{"compound": "silicon in place of carbon close to where SiO2 meets the polar surfaces of the 4H polytype of SiC", "system": "0.4 Å into the 4H-SiC from interface 2, the C face, (000-1), of 4H-SiC against SiO2, at a site bonded to 4 Si", "method": "HISS", "remark": "one site in one model; one charge is only metastable; includes a wider rearrangement of the stack; not converged with the cell's size; the same calculation in HSE06 missed its lab check", "transition level above valence band of 4H-SiC (0/-2) [eV]": 4.27}